First-principles data

Task: estimate the DFT (r2SCAN) result for InAl5N6 (Cm) (biaxially strained by +1.2% in the (100) plane).
Answer: electron effective mass m* 0.29 m_e

Task: estimate the WC result for CdGeO3 (R-3c) (biaxially strained by +1% in the (0001) plane).
Answer: electron effective mass m* 0.17 m_e

Q: What does DFT-PBEsol give for ordered Hf0.5Ti0.5O2 (I4_1md) (biaxially strained by +0.75% in the (001) plane)?
A: The electron effective mass m* is 1.24 m_e.

Task: estimate the DFT (r2SCAN) result for HfWO5 (C2) (biaxially strained by +3.6% in the (100) plane).
Answer: electron effective mass m* 2.30 m_e